Within r2SCAN, Nb3GaN (Cmcm) is found to have a bulk modulus of 220 GPa.
Within r²SCAN+rVV10, C18H12N4 (P-1) (+1.5% biaxial strain in the (001) plane) is found to have an electron effective mass of 1.69 electron masses.
Within MS-PBEl, MoCrIr6 (P4/mmm) (-4.5% uniaxial strain along [100]) is found to have a density of states within about 0.2 eV of the Fermi level of 0.585 states/eV per atom, a spin polarisation near the Fermi level of 38.01 % and a largest spin moment on one atom of 2.258 μB.
InGa2AlAs4 (I-4) was studied in HSE06, where its elastic Debye temperature equals 330.7 K.
IrCoAl2 (P4/mmm) (+3% biaxial strain in the (001) plane) was studied in PBEsol, where its magnetic moment equals 0.07 μB per atom.
Within PET-OMAD-S (machine-learned potential), Mg3Cd2ZnTe6 (P-4m2) is found to have a bulk modulus of 38 GPa.
Within r2SCAN, Lu5TiZn6 (Immm) is found to have a formation energy of -0.33 eV per atom.
Within PBEsol, BaSr4La4 (I4/mmm) is found to have an elastic constant C33 of 24.52 GPa, an elastic constant C44 of 15.21 GPa, a Poisson's ratio (Hill average) of 0.269, a longitudinal speed of sound in a polycrystal of 2.612 km/s, a transverse speed of sound in a polycrystal of 1.469 km/s and an elastic Debye temperature of 139.6 K.
Within PBEsol+SOC, MnPd6Au2 (C2/m) is found to have a magnetic moment of 0.55 μB per atom.
Within PBEsol, a 2D slab of W3MoS7Se (remark: doubtful) is found to have an electron affinity of 3.79 eV.
Within vdW-DF2, In8Al2P8BiSb (Pm) (+1% biaxial strain in the (010) plane) is found to have a volume of 30.0 Å³ per atom.
Within WC, CaWS4 (P2/c) is found to have a hole mass (harmonic mean over directions) of 0.596 m_e.